Computed values

r²SCAN predicts that Cl in place of Mo at the coincidence heterointerface of tetragonal MoSi2(110) and pure Ru(0001) (ground-state site, 1 solute atom / 1.24 nm², 7:19 surface-cell match, in-plane rotation 4.2°, strain in Ru 1.6% and 1.3%) (remark: an idealized interface, with no sites tried inside the Ru) has a shortest Cl-Ru distance from the solute of 2.29 angstrom, a shortest Cl-Si distance from the solute of 2.30 angstrom, a Bader partial charge of the Cl impurity atom of -0.78 e and a Voronoi volume V_V of solute Cl of 15.8 Å³.